DFT results

* amorphous InGaZnO4, Zn atom (neighbours O at 2.07, 2.08, 2.11, 2.16 and 2.16 Å; nearest metal Zn at 2.71 Å; 3.2 Å from the defect) at interstitial H (charge +1; as a hydroxyl; nearest metals Zn at 2.4 Å, In at 2.7 Å, In at 2.9 Å, Zn at 2.9 Å and In at 2.9 Å): r2SCAN ΔSCF (remark: not checked against measurements; a learned potential made the glass; includes a lasting rearrangement of the glass; without the cell's charged background, about 0.2 eV higher per unit of positive charge) core-electron binding energy shift ΔCEBE of Zn 2p from the Zn mean in the defect-free film 0.25 eV